Calculated properties

An O atom (bonded to 2 Ga and 2 Zn at 1.90 to 2.35 Å) in amorphous Ga-Zn-O with Ga:Zn = 1:1 (defect-free, quenched sample 1) was studied in r2SCAN meta-GGA (remark: such values missed their lab check; a learned potential made the glass), where its ¹⁷O C_Q equals -3.79 MHz and its EFG asymmetry parameter η equals 0.48. Within r²SCAN with semicore states, an O atom (bonded to 2 Ga at 1.77 to 1.78 Å) in amorphous InGaZnO4 of low density (5.53 g/cm³) (defect-free, quenched sample 7) (remark: such values missed their lab check; a learned potential made the glass) is found to have a ¹⁷O C_Q of 5.02 MHz. An O atom (bonded to 3 In; 2.93 Å from the defect) at an O vacancy holding one H (charge +1; as H on metal; the missing O was bonded to 3 In and 1 Zn; nearest metals In at 2.1 Å, In at 2.2 Å, Zn at 2.4 Å, In at 2.8 Å and In at 3.4 Å) in amorphous mixed oxide of indium, gallium and zinc in the atomic proportions 10:1:1 was studied in HSE06 on r²SCAN geometries (remark: such values missed their lab check; a learned potential made the glass), where its ¹⁷O C_Q equals 5.81 MHz. An O atom (bonded to 3 Ga; 3.18 Å from the defect) at an O vacancy holding two H (charge +2; as one H on metal and a hydroxyl; the missing O was bonded to 1 In and 2 Ga; nearest metals Ga at 1.6 Å, Ga at 2.0 Å, In at 2.6 Å, Ga at 3.2 Å and Ga at 3.3 Å) in amorphous mixed oxide of indium, gallium and zinc in the atomic proportions 1:4:1 was studied in r2SCAN meta-GGA (remark: such values missed their lab check; a learned potential made the glass), where its ¹⁷O C_Q equals 5.14 MHz and its EFG asymmetry parameter η equals 0.53. Within HSE06 on r²SCAN geometries, an O atom (bonded to 2 Ga and 1 Zn; 3.34 Å from the defect) at an O vacancy (charge 0; the missing O was bonded to 2 Ga and 1 Zn; nearest metals Ga at 1.6 Å, Ga at 1.7 Å, Zn at 1.8 Å, Ga at 3.7 Å and Zn at 3.9 Å) in amorphous In-Ga-Zn oxide (In:Ga:Zn = 1:3:2) (remark: such values missed their lab check; a learned potential made the glass) is found to have a ¹⁷O C_Q of 5.61 MHz. An O atom (bonded to 2 In and 2 Zn at 1.93 to 2.22 Å) in amorphous mixed oxide of indium, gallium and zinc in the atomic proportions 2:1:2 (defect-free, quenched sample 3) was studied in LAK on r²SCAN geometries (remark: such values missed their lab check; a learned potential made the glass), where its ¹⁷O C_Q equals -1.32 MHz. An O atom (bonded to 3 In and 1 Zn; 2.99 Å from the defect) at an O vacancy holding two H (charge 0; as two H on metals; the missing O was bonded to 2 In, 1 Ga and 1 Zn; nearest metals Ga at 2.0 Å, In at 2.4 Å, Zn at 2.4 Å, In at 2.5 Å and In at 3.2 Å) in amorphous mixed oxide of indium, gallium and zinc in the atomic proportions 4:1:1 was studied in HSE06 on r²SCAN geometries (remark: such values missed their lab check; a learned potential made the glass), where its ¹⁷O C_Q equals -2.21 MHz. Within r2SCAN meta-GGA, an O atom (bonded to 4 Zn; 3.05 Å from the defect) at an O vacancy (charge +2; the missing O was bonded to 4 Zn; nearest metals Zn at 2.1 Å, Zn at 2.3 Å, Zn at 2.3 Å, Zn at 2.4 Å and Zn at 2.9 Å) in amorphous Ga-Zn-O with Ga:Zn = 1:5 (remark: such values missed their lab check; a learned potential made the glass) is found to have a ¹⁷O C_Q of 1.73 MHz and an EFG asymmetry parameter η of 0.77. Within r2SCAN meta-GGA, an O atom (bonded to 3 In and 1 Zn; 2.81 Å from the defect) at an O vacancy (charge +2; the missing O was bonded to 4 In; nearest metals In at 2.3 Å, In at 2.4 Å, In at 2.5 Å, In at 2.6 Å and In at 3.6 Å) in amorphous mixed oxide of indium, gallium and zinc in the atomic proportions 3:1:1 (remark: such values missed their lab check; a learned potential made the glass) is found to have a ¹⁷O C_Q of 4.53 MHz and an EFG asymmetry parameter η of 0.58. An O atom (neighbours In at 2.15 Å (which has 5 O), In at 2.16 Å (6 O), In at 2.31 Å (6 O), In at 2.37 Å (5 O); 2.53 Å from the defect) at interstitial H (charge -1; as H on metal; nearest metals In at 1.9 Å, In at 2.0 Å, In at 2.9 Å, In at 3.0 Å and In at 3.2 Å) in amorphous In2O3 was studied in LAK on r²SCAN geometries (remark: such values missed their lab check; a learned potential made the glass; usually not the lowest form at this charge), where its ¹⁷O C_Q equals 2.89 MHz and its EFG asymmetry parameter η equals 0.26. An O atom (bonded to 3 Ga; 2.65 Å from the defect) at an O vacancy holding two H (charge +2; as one H on metal and a hydroxyl; the missing O was bonded to 4 Ga; nearest metals Ga at 1.8 Å, Ga at 2.1 Å, Ga at 2.2 Å, Ga at 2.4 Å and Ga at 3.3 Å) in amorphous Ga2O3 (a-Ga2O3) was studied in LAK on r²SCAN geometries (remark: such values missed their lab check; a learned potential made the glass), where its ¹⁷O C_Q equals 5.06 MHz. Within r2SCAN meta-GGA, an O atom (bonded to 1 In, 2 Ga and 1 Zn; 3.61 Å from the defect) at interstitial H (charge +1; as a hydroxyl; nearest metals Ga at 2.3 Å, Zn at 2.4 Å, Ga at 2.5 Å, Zn at 2.7 Å and Ga at 2.9 Å) in amorphous mixed oxide of indium, gallium and zinc in the atomic proportions 1:2:1 (remark: such values missed their lab check; a learned potential made the glass) is found to have a ¹⁷O C_Q of -2.56 MHz and an EFG asymmetry parameter η of 0.47. An O atom (bonded to 1 In, 2 Ga and 1 Zn at 1.88 to 2.34 Å) in amorphous In-Ga-Zn oxide (In:Ga:Zn = 2:2:1) (defect-free, quenched sample 3) was studied in r2SCAN meta-GGA (remark: such values missed their lab check; a learned potential made the glass), where its ¹⁷O C_Q equals 3.66 MHz and its EFG asymmetry parameter η equals 0.88. Within r2SCAN meta-GGA, an O atom (bonded to 4 In; 3.21 Å from the defect) at an O vacancy holding two H (charge 0; as two H on metals; the missing O was bonded to 2 In, 1 Ga and 1 Zn; nearest metals Zn at 1.9 Å, Ga at 2.1 Å, In at 2.5 Å, In at 3.1 Å and In at 3.6 Å) in amorphous mixed oxide of indium, gallium and zinc in the atomic proportions 3:2:1 (remark: such values missed their lab check; a learned potential made the glass) is found to have a ¹⁷O C_Q of 2.33 MHz and an EFG asymmetry parameter η of 0.85. Within LAK on r²SCAN geometries, an O atom (bonded to 1 In, 1 Ga and 2 Zn at 1.84 to 2.41 Å) in amorphous mixed oxide of indium, gallium and zinc in the atomic proportions 4:2:3 (defect-free, quenched sample 1) (remark: such values missed their lab check; a learned potential made the glass; the sign means little, as η is near 1) is found to have a ¹⁷O C_Q of -2.77 MHz. Within HSE06 on r²SCAN geometries, an O atom (bonded to 2 Ga and 1 Zn; 2.97 Å from the defect) at an O vacancy holding one H (charge +1; as H on metal; the missing O was bonded to 3 Ga; nearest metals Ga at 1.8 Å, Ga at 2.0 Å, Ga at 2.3 Å, Zn at 3.2 Å and Ga at 3.3 Å) in amorphous Ga-Zn oxide (Ga:Zn = 2:1) (remark: such values missed their lab check; a learned potential made the glass) is found to have a ¹⁷O C_Q of 6.09 MHz. An O atom (bonded to 2 In and 2 Zn; 3.87 Å from the defect) at interstitial H (charge +1; as a hydroxyl; nearest metals Zn at 2.3 Å, Zn at 2.3 Å, Zn at 2.5 Å, Zn at 2.5 Å and In at 2.6 Å) in amorphous In-Zn-O with In:Zn = 1:3 was studied in r2SCAN meta-GGA (remark: such values missed their lab check; a learned potential made the glass), where its ¹⁷O C_Q equals 2.55 MHz and its EFG asymmetry parameter η equals 0.68. An O atom (bonded to 1 In, 1 Ga and 2 Zn; to 1 Ga and 2 Zn without the defect; 2.44 Å from the defect) at interstitial H (charge -1; as H on metal; nearest metals Ga at 1.6 Å, Ga at 2.4 Å, Zn at 2.4 Å, Zn at 2.9 Å and In at 3.2 Å) in amorphous mixed oxide of indium, gallium and zinc in the atomic proportions 5:1:6 was studied in HSE06 on r²SCAN geometries (remark: such values missed their lab check; a learned potential made the glass; usually not the lowest form at this charge), where its ¹⁷O C_Q equals -3.46 MHz. Within LAK on r²SCAN geometries, an O atom (bonded to 1 In, 1 Ga and 1 Zn; 2.75 Å from the defect) at an O vacancy holding two H (charge 0; as two H on metals; the missing O was bonded to 4 In; nearest metals In at 1.9 Å, In at 2.4 Å, In at 2.6 Å, In at 3.5 Å and In at 3.6 Å) in amorphous mixed oxide of indium, gallium and zinc in the atomic proportions 2:1:1 (remark: such values missed their lab check; a learned potential made the glass; includes a lasting rearrangement of the glass) is found to have a ¹⁷O C_Q of 2.26 MHz. An O atom (bonded to 2 In and 2 Ga at 1.83 to 2.27 Å) in amorphous In-Ga-O with In:Ga = 1:2 (defect-free, quenched sample 1) was studied in r²SCAN with semicore states (remark: such values missed their lab check; a learned potential made the glass), where its ¹⁷O C_Q equals -1.62 MHz. Within r2SCAN meta-GGA, an O atom (bonded to 1 Ga and 3 Zn; 3.28 Å from the defect) at an O vacancy holding one H (charge +1; as H on metal; the missing O was bonded to 1 In, 1 Ga and 2 Zn; nearest metals Zn at 1.9 Å, Ga at 1.9 Å, In at 2.2 Å, Zn at 2.4 Å and In at 3.4 Å) in amorphous mixed oxide of indium, gallium and zinc in the atomic proportions 1:1:2 (remark: such values missed their lab check; a learned potential made the glass) is found to have a ¹⁷O C_Q of 2.15 MHz and an EFG asymmetry parameter η of 0.67. Within HSE06 on r²SCAN geometries, an O atom (bonded to 4 Zn; 3.01 Å from the defect) at an O vacancy holding one H (charge -1; as H on metal; the missing O was bonded to 1 In, 1 Ga and 2 Zn; nearest metals Ga at 1.9 Å, Zn at 2.0 Å, Zn at 2.3 Å, In at 2.9 Å and Zn at 3.5 Å) in amorphous mixed oxide of indium, gallium and zinc in the atomic proportions 1:3:6 (remark: such values missed their lab check; a learned potential made the glass; it may ionize in a larger cell; metals trap two of the electrons, and in HSE06 such forms are almost never as stable as charge +1) is found to have a ¹⁷O C_Q of 1.08 MHz. An O atom (bonded to 3 In and 1 Zn; 3.38 Å from the defect) at interstitial H (charge -1; as a hydroxyl; nearest metals In at 2.5 Å, Zn at 2.6 Å, In at 2.7 Å, In at 2.9 Å and In at 2.9 Å) in amorphous In-Zn-O with In:Zn = 2:1 was studied in HSE06 on r²SCAN geometries (remark: such values missed their lab check; a learned potential made the glass; it may ionize in a larger cell; metals trap two of the electrons, and in HSE06 such forms are almost never as stable as charge +1; includes a lasting rearrangement of the glass), where its ¹⁷O C_Q equals 4.10 MHz. An O atom (bonded to 4 In; 3.49 Å from the defect) at interstitial H (charge +1; as a hydroxyl; nearest metals Ga at 2.4 Å, In at 2.5 Å, Ga at 2.5 Å, In at 2.5 Å and In at 2.6 Å) in amorphous In-Ga-O with In:Ga = 3:1 was studied in HSE06 on r²SCAN geometries (remark: such values missed their lab check; a learned potential made the glass; the structure isn't a minimum in HSE06), where its ¹⁷O C_Q equals 1.84 MHz.